{"formula": "BaMgGa", "sg": "P4/nmm", "xc": "r2SCAN", "lattice constant a [Å]": 4.762, "lattice constant c [Å]": 8.081, "density [g/cm³]": 4.193, "mean distance to the nearest neighbour [Å]": 3.098, "mean distance from Ga to its 4 nearest neighbours [Å]": 2.875}
{"formula": "La2Ir4GeSi3", "sg": "P-4m2", "case": "neutral La vacancy, 30-atom cell, from the pure elements", "xc": "HSE06", "remark": "doubtful: it includes the strain energy of another functional's geometry", "formation energy [eV]": 5.06}
{"formula": "MgCd2SeTe2", "sg": "P1", "case": "S substituting for Se (next to 2 Cd and 2 Mg), 1 in 6", "xc": "B3LYP", "computed widest gap near the Fermi level [eV]": 2.151, "computed gap between filled and empty levels [eV]": 2.151}
{"formula": "IrRh3", "sg": "Pm-3m", "xc": "r2SCAN", "density of states within about 0.2 eV of the Fermi level [states/eV per atom]": 1.217, "mean Fermi velocity [10⁵ m/s]": 5.292}
{"formula": "VSiSb", "sg": "P4/nmm", "case": "neutral Va_V center, calculated in a cell of 24 atoms", "xc": "HSE06", "density of states within about 0.4 eV of the Fermi level [states/eV per atom]": 0.260}
{"formula": "ordered In₀.₂₅Al₀.₇₅Sb (010) surface", "sg": "Cm", "case": "11.1-Å-thick slab", "xc": "PBEsol", "surface energy [J/m2]": 0.57}
{"formula": "LiCa₄B₃N₆", "sg": "Im3̄m", "case": "neutral Hᵢ center, vs. pure elements, 28 atoms/cell", "xc": "r2SCAN", "formation energy [eV]": 1.90}
{"formula": "Ba₂Zn₃TlSn₄", "sg": "P4̄m2", "xc": "PET-OMat-S (machine-learned potential)", "volume [Å³/atom]": 28.3}
{"formula": "RbGd₂CuS₄", "sg": "Cmcm", "case": "Lu_Gd center, 25% Lu doping", "xc": "DD-PBE0", "computed widest gap near the Fermi level [eV]": 1.694, "computed gap between filled and empty levels [eV]": 1.694, "net spin moment of the cell [μB]": 21, "largest spin moment on one atom [μB]": 6.831}
{"formula": "BaHBr2", "sg": "P2/m", "xc": "PBEsol", "static dielectric constant": 8.6}
{"formula": "GaAl2P3", "sg": "C2221", "case": "(110) surface, 15.5 Å film", "xc": "r2SCAN", "ionization energy [eV]": 5.78}
{"formula": "Mg₃RhCu₂In₃", "case": "(101̄0) slab, ≈13-Å-thick layer, indices in the ordered crystal's lattice basis", "xc": "PBEsol", "density of states within about 0.2 eV of the Fermi level [states/eV per atom]": 0.384}